Calculated properties

Lu2MgS4 (Fd-3m)
functional: r2SCAN+rVV10
remark: with most of the surface rearranged
Wulff shape elongation: 1
flatness of the Wulff polyhedron: 1
average surface energy γ_avg of the Wulff particle: 0.847 J/m2
energy of formation of a 5 nm nanocrystal: -1.995 eV per atom
particle sphericity from the Wulff construction: 0.90

tetragonal Hf5IrSb2 (I4/mcm)
functional: r2SCAN
Wulff shape elongation: 1.14
flatness of the Wulff polyhedron: 1
Wulff area ratio A_{hkl}/A_total for the dominant form: 43 %
average surface energy γ_avg of the Wulff particle: 1.458 J/m2
energy of formation of a 5 nm nanocrystal: -0.428 eV per atom
particle sphericity from the Wulff construction: 0.96